First-principles data

Q: What does PBEsol give for CaCu5 (P6/mmm)?
A: The electronic density of states near the Fermi level (within about 0.2 eV) is 0.434 states/eV per atom, the ħω_p (directional average) is 6.534 eV, the free-carrier plasma energy in the ab plane is 5.690 eV, the Drude plasma energy ħω_p along the c axis is 7.958 eV, the mean ρ0 × λ over crystal directions is 9.255 10⁻¹⁶ Ω m² and the ρλ perpendicular to the c-axis is 11.44 10⁻¹⁶ Ω m².

Q: What does PBE give for B2 ScCu (Pm3̄m, #221)?
A: The electronic density of states near the Fermi level (within about 0.2 eV) is 0.658 states/eV per atom.

Task: estimate the LDA result for TaCoNiAl (P4mm, #99).
Answer: electronic density of states near the Fermi level (within about 0.2 eV) 0.645 states/eV per atom and average vF 3.638 10⁵ m/s

Q: What does PW91 give for gray tin (tin) (under biaxial strain of +2.25% in the (110) plane, other dimensions fixed)?
A: The electronic density of states near the Fermi level (within about 0.2 eV) is 0.110 states/eV per atom, the E_strain is 9.463 meV per atom and the half-trace of the in-plane stress tensor (compression negative) is 1.758 GPa.